Compound & Space group & Case & Method & Result \\
\hline
Ir & I4/mmm & - & PBEsol & density of states within about 0.4 eV of the Fermi level 0.946 states/eV per atom \\
cubic PdSbF$_{6}$ & Fm$\bar{3}$m & - & MS-B86bl & density of states within about 0.4 eV of the Fermi level 0.458 states/eV per atom \\
triclinic iridium ditelluride & - & Te-site Sb (SbTe) (site 3 of 5), substituted fraction x = 1/30 & HSEsol & density of states within about 0.4 eV of the Fermi level 0.332 states/eV per atom \\
PtPd3Cu3 & R-3 & - & MS0 & density of states within about 0.4 eV of the Fermi level 0.895 states/eV per atom \\
orthorhombic TiNi$_{2}$CuAl$_{2}$ & Amm2 & neutral Al vacancy defect (VAl) (next to 4 Al, 2 Cu, 6 Ni and 2 Ti), cell size N$_{atoms}$ = 24 & LDA & density of states within about 0.4 eV of the Fermi level 0.658 states/eV per atom \\
orthorhombic MgPd$_{6}$Zn$_{5}$ & Cmmm & neutral Mg-on-Zn antisite (MgZn) (site 3 of 3), cell size N$_{atoms}$ = 36 & HSE06 & density of states within about 0.4 eV of the Fermi level 0.196 states/eV per atom \\
InGaNSb & Pmn21 & - & PBEsol & density of states within about 0.4 eV of the Fermi level 0.178 states/eV per atom \\
tetragonal RuRhPt$_{2}$Al$_{4}$ & P4mm & Ru-site Mn (MnRu), substituted fraction x = 1/4 & PBEsol & density of states within about 0.4 eV of the Fermi level 0.369 states/eV per atom; spin polarisation near the Fermi level -19.01 %; net spin moment of the cell 1.046 μB; largest spin moment on one atom 1.270 μB \\
tetragonal Mg$_{3}$Sc$_{2}$Ru & P4/mmm & Mg-site Ca (CaMg) (next to 12 Mg), substituted fraction x = 1/27 & r2SCAN & density of states within about 0.4 eV of the Fermi level 0.423 states/eV per atom \\
monoclinic Sn$_{6}$Te$_{2}$Se$_{3}$ & C2 & - & PBEsol & density of states within about 0.4 eV of the Fermi level 0.382 states/eV per atom \\
monoclinic BaBiSb & C2/c & - & PBEsol & density of states within about 0.4 eV of the Fermi level 0.511 states/eV per atom; energy of mixing from BaBi2 and BaSb2 in the Fd-3m structure 4.335 meV/atom \\
tetragonal Pt$_{6}$AgIn & P4/mmm & - & PBEsol & density of states within about 0.4 eV of the Fermi level 0.814 states/eV per atom \\